Calculated properties

orthorhombic Mo3 Re1 Sn4 W4 (Amm2) by HSE06 (remark: doubtful: it includes the strain energy of another functional's geometry) → energy of mixing from WMoSn and WReSn in the I4/mmm structure -9.234 meV/atom